Calculated properties

Task: estimate the PBEsol on HSE06 geometries result for the vacancy-vacancy pair (V_{O}–V_{Hf}) in o-HfO₂ (#29) (charge -1, spin 1/2, on the O site with 3 Hf at a mean 2.10 Å, about C1 symmetry, nucleus: O with 3 Hf at 2.03 to 2.14 Å, 2.72 Å from the atom with the most spin) (remark: this charge is never the stable one; the electron may be partly the host's own).
Answer: isotropic part of the ¹⁷O hyperfine tensor -3.15 MHz, oxygen-17 anisotropic hyperfine constant b, defined by A∥ = a + 2b -4.47 MHz, C_Q(¹⁷O) 1.91 MHz and ∫(ρ↑ − ρ↓) dV over the atom's Voronoi cell 0.027 electrons

Q: What does DD-PBE0 on HSE06 geometries give for the P-Ga pair (P_{Si}–Ga_{Si}) in alpha-quartz SiO₂ (#154) (charge -1, spin 1/2, about C1 symmetry, nucleus: O with 1 Si at 1.61 Å and 1 P at 1.70 Å, 1.7 Å from the atom with the most spin) (remark: this charge is never the stable one)?
A: The isotropic part of the ¹⁷O hyperfine tensor is -163 MHz, the oxygen-17 anisotropic hyperfine constant b, defined by A∥ = a + 2b is -28.0 MHz, the C_Q(¹⁷O) is -6.00 MHz and the ∫(ρ↑ − ρ↓) dV over the atom's Voronoi cell is 0.175 electrons.

Task: estimate the DD-PBE0 on HSE06 geometries result for a substitutional Si impurity at the Zr site in baddeleyite (ZrO₂) (charge -1, spin 1/2, about C1 symmetry, nucleus: O with 1 Si at 1.66 Å and 2 Zr at 2.13 to 2.22 Å, 1.66 Å from the atom with the most spin).
Answer: isotropic part of the ¹⁷O hyperfine tensor -62.7 MHz, oxygen-17 anisotropic hyperfine constant b, defined by A∥ = a + 2b -8.57 MHz, C_Q(¹⁷O) -3.27 MHz and ∫(ρ↑ − ρ↓) dV over the atom's Voronoi cell 0.053 electrons

Q: What does HSE06 give for the N-C pair (N_{O}–C_{O}) in alpha-Al₂O₃ (charge 0, spin 1/2, about C1 symmetry, nucleus: O with 3 Al at 1.79 to 1.86 Å, 2.56 Å from the atom with the most spin)?
A: The isotropic part of the ¹⁷O hyperfine tensor is -14.3 MHz, the oxygen-17 anisotropic hyperfine constant b, defined by A∥ = a + 2b is -6.83 MHz, the C_Q(¹⁷O) is 1.96 MHz, the EFG asymmetry (V_xx − V_yy)/V_zz is 0.46, the ∫(ρ↑ − ρ↓) dV over the atom's Voronoi cell is 0.042 electrons and the s-projected spin magnetization within the atom's PAW sphere is 0.002 electrons.

Q: What does DD-PBE0 on HSE06 geometries give for a substitutional Cu impurity at the Ti site in anatase TiO₂ (charge 0, spin 3/2, about C2v symmetry, nucleus: O with 2 Ti at 1.88 to 1.96 Å and 1 Cu at 1.96 Å, 1.96 Å from the atom with the most spin, mean of 2 alike) (remark: a lower, rearranged state exists)?
A: The isotropic part of the ¹⁷O hyperfine tensor is -22.7 MHz, the oxygen-17 anisotropic hyperfine constant b, defined by A∥ = a + 2b is -7.42 MHz, the C_Q(¹⁷O) is -3.83 MHz and the ∫(ρ↑ − ρ↓) dV over the atom's Voronoi cell is 0.133 electrons.